Calculated properties

r²SCAN+rVV10 predicts that CsScP2Se3S4 (C2) has an average Bader volume of Cs of 38.2 Å^3, an average Bader volume of Sc of 10.5 Å^3, an average Bader volume of P of 12.2 Å^3, an average Bader volume of Se of 33.6 Å^3 and an average Bader volume of S of 31.8 Å^3.